DFT results

Calculations on a Sc(Zr) center in ordered Hf0.5Zr0.5O2 in Cmmm (in the growth that favours it most, with chemical potentials relative to the elements of -8.01 eV for Sc and -9.04 eV for Zr) with r2SCAN with HSE06 band edges (remark: the host itself is unstable; the chemical potentials are unsure; not checked against measurements) yield an E_f(q = +1, EF = E_VBM) of 1.64 eV, an E_f(q = -1, EF = E_VBM) of 2.25 eV and a formation energy ΔEf with the Fermi level at the center of the bandgap of -0.40 eV.

Calculations on an O atom (neighbours Ga at 1.86 Å (which has 4 O), Zn at 1.96 Å (4 O), In at 2.07 Å (5 O)) in amorphous In-Ga-Zn oxide (In:Ga:Zn = 4:1:1) (defect-free, quenched sample 7, 1 eV broadening, energy scale calibrated to ZnO's measured peak) with LAK with a full core hole on r2SCAN geometries (remark: such values missed their lab check; a learned potential made the glass) yield an O K-edge absorption onset at a cross section of 0.25 Mb of 531.90 eV, a normalized first moment of the O K-edge XAS spectrum over 528–548 eV of 538.65 eV, a position of the 1st of 3 absorption peaks at the O K edge of 534.5 eV, an O K-edge absorption peak energy (2nd of 3 peaks) of 536.2 eV and a hν at O K-edge XAS peak 3 of 3 of 544.5 eV.